Calculated properties

Task: estimate the r2SCAN result for intermetallic AgCu₂AlIn₃ (No. 38) (remark: doubtful: the cell and its end members may not have kept one structure).
Answer: energy of mixing from AgCu2Al4 and AgCu2In4 in the I4mm structure 46.06 meV/atom